Compound & Space group & Functional & Result \\
\hline
Li2NdErSe4 & P2/m & DFT (r2SCAN) & electron effective mass m_e* along the b direction 0.41 m_0; electron effective mass at 6° from the normal to the ab plane 0.44 m_0; m_e* at 6° from a 0.60 m_0 \\
RbGeNbS5 & P-1 & r2SCAN + spin-orbit coupling & spin splitting of the valence band 0.00 meV; linear spin-splitting coefficient for holes 0.00 eV Å; CB spin splitting 0.00 meV; spin-splitting parameter α of the conduction band 0.00 eV Å \\
La3Hf2O4N3 & Imm2 & hybrid DFT (HSE06) & theoretical smallest direct band-gap energy E_g,dir 2.88 eV; theoretical E_gap with SO coupling 2.86 eV; theoretical smallest direct gap including spin–orbit coupling (SOC) 2.86 eV \\
Rh3BSb & P-1 & DFT (r2SCAN) & n(Sb 5p) per atom summed over filled states 3.1; occupied Sb 5p band centre relative to E_F -4.66 eV \\
Co2Zr3B2N3 & I4/mmm & DFT (r2SCAN) & plasma frequency 3.74 eV; root mean square (RMS) electron velocity on the Fermi surface 3.65 ×10⁵ m/s; product of electrical resistivity ρ and carrier mean free path λ 14.6 ×10⁻¹⁶ Ω m²; lowest Drude plasma frequency 2.49 eV; ω_p,max 4.23 eV; resistivity scaling figure of merit ρλ for the best axis 11.8 ×10⁻¹⁶ Ω m² \\
C10H7Cu3I2N2S & C2/m & r2SCAN + spin-orbit coupling & r2SCAN E_g w/ SOC 1.50 eV \\
RbZnAuSe2 & Cmme & r2SCAN+rVV10 & electron effective mass m_e* along the b direction 0.26 m_0; electron effective mass along [100] 0.41 m_0; conduction-band effective mass along c 0.57 m_0 \\
CaPt2InGe & P4/nmm & DFT (r2SCAN) & g(E_F) 0.49 per eV per atom \\